DFT results

HgCd2Te2Se [Cmc21, No. 36], (0 1 0) surface, HgTe2Se-terminated, with 2 Cd beneath by r²SCAN+rVV10 → γ_surf 0.30 J/m²